- cadmium(II) telluride (space group P4_2/mnm): r²SCAN+rVV10 net spin moment 0.00 μB per atom
- FeO (space group C2/c): r²SCAN+U net spin moment 0.00 μB per atom